Cu-Pt compound Cu5Pt3 (P-6m2) / EAM (force field) / lowest zone-center optical phonon frequency (negative if imaginary): -46.16 1/cm
WC-type molybdenum mononitride / PBEsol / lowest zone-center optical phonon frequency (negative if imaginary): 506.4 1/cm
CdZnSSe (P3m1) / PBEsol / lowest zone-center optical phonon frequency (negative if imaginary): 46.49 1/cm
Ti-Ru-Al compound Ti2RuAl (P4/mmm) / PET-OMat-S (machine-learned potential) / lowest zone-center optical phonon frequency (negative if imaginary): 175.6 1/cm